{"formula": "Cs2KZrOF5", "sg": "I4mm", "case": "neutral H at an interstitial site, supercell size: 30 atoms", "xc": "PBEsol", "calculated width of the largest electronic gap close to EF [eV]": 4.395, "calculated energy separation between the highest filled and lowest empty states [eV]": 0.245}
{"formula": "ilmenite CdSnO3", "case": "substitutional Lu on the Sn site, 1/8 substitution", "experiment": "undoped CdSnO3 (ilmenite, R-3): band gap = 3.07 eV", "xc": "WC", "calculated width of the largest electronic gap close to EF [eV]": 1.094, "calculated energy separation between the highest filled and lowest empty states [eV]": 0.000}
{"formula": "Mg2Ag4Ga2OF13", "sg": "P1", "case": "close pair", "xc": "PBE0", "remark": "doubtful", "calculated width of the largest electronic gap close to EF [eV]": 1.976}
{"formula": "BeCd4Te5", "sg": "I-4", "case": "Tl substituting for Cd, 1 in 12", "xc": "r2SCAN", "calculated width of the largest electronic gap close to EF [eV]": 0.656, "calculated energy separation between the highest filled and lowest empty states [eV]": 0.066}